{"formula": "CdAlSbSe", "sg": "R3m, No. 160", "case": "(011̄8) surface plane", "xc": "r²SCAN+rVV10", "E_surf [J m⁻²]": 0.64}
{"formula": "RbBa₂BiO", "sg": "P4/mmm, No. 123", "case": "(101) surface plane", "xc": "HSE06, as a correction to r²SCAN+rVV10", "remark": "about 0.6 eV more on a face of like energy", "ionization energy of the lowest-energy surface (HSE06) [eV]": 1.60, "EA (HSE06) [eV]": 1.08}
{"formula": "Ba₄Sb₆O₁₉", "sg": "I4₁/amd, No. 141", "xc": "HSE06", "calculated smallest direct gap [eV]": 2.08}
{"formula": "CdIn₂SiP₄", "sg": "I4̄, No. 82", "xc": "HSE06", "calculated bandgap [eV]": 1.70}
{"formula": "Ca2SnTe3", "sg": "P-3m1", "xc": "r²SCAN+rVV10", "volumetric mass density [g/cm3]": 5.00, "signed distance to the hull of all other phases (positive above) [meV per atom]": 35, "cohesive energy [eV per atom]": 3.91}
{"formula": "ZrCo₂Si₂", "sg": "I4/mmm, No. 139", "case": "elements: metals", "xc": "r²SCAN", "lowest antisite pair formation energy [eV]": 2.77}
{"formula": "Cu₈As₁₅TeO₄₈", "sg": "C2, No. 5", "xc": "r²SCAN", "E_form [eV per atom]": -1.14}
{"formula": "LiBa2BiTe", "sg": "P63/mmc", "case": "(11-28) surface", "xc": "r²SCAN+rVV10", "E_surf [J m⁻²]": 0.61}
{"formula": "Ta2S3", "sg": "P21/m", "xc": "r²SCAN", "magnetic moment per atom [μB/atom]": 0.00}
{"formula": "HfZr2Ge", "sg": "P42/n", "case": "(100) surface", "xc": "r²SCAN", "E_surf [J m⁻²]": 1.92}
{"formula": "Lu₄Sn₃O₁₂", "sg": "P1̄, No. 2", "case": "carriers: electrons", "xc": "HSE06", "minimum eigenvalue of the electron effective mass tensor at the HSE06 level [m_0]": 0.35, "HSE06 electron effective mass along the heaviest direction [m_0]": 0.42, "assured m*_DOS,e (HSE06) [m_0]": 0.38, "HSE06 Fermi surface complexity factor for electrons": 1, "assured electron complexity factor (HSE06)": 1, "HSE06 minimum direct CB1–CB2 splitting near the CBM [eV]": 2.2}
{"formula": "TaMoS4", "sg": "Pbcm", "xc": "r²SCAN", "volumetric mass density [g/cm3]": 5.72, "cohesive energy [eV per atom]": 5.31, "total density of states (TDOS) at E_F [per eV per atom]": 0.43}
{"formula": "palmierite-type Ba₃Nb₂O₈", "sg": "R3̄m, No. 166", "xc": "r²SCAN", "mean specific surface energy of the Wulff polyhedron [J m⁻²]": 0.64, "percentage of total facet area from the dominant form in the equilibrium morphology [%]": 29, "flatness of the Wulff construction": 1, "elongation of the Wulff polyhedron": 1.08, "sphericity Ψ of the equilibrium particle shape": 0.96, "energy of formation of a 5 nm nanocrystal [eV per atom]": -3.075}
{"formula": "Ti₅Fe₂Ru₈Sn₂Si₃", "sg": "C2/m, No. 12", "xc": "HSE06", "calculated bandgap [eV]": 0.94}
{"formula": "MnFeNiSi", "sg": "F4̄3m, No. 216", "xc": "r²SCAN", "rigidity modulus [GPa]": 113, "Young's modulus [GPa]": 289}
{"formula": "Ba₄Zn₂O", "sg": "P4/mmm, No. 123", "xc": "r²SCAN", "volume per atom [A^3/atom]": 33.3}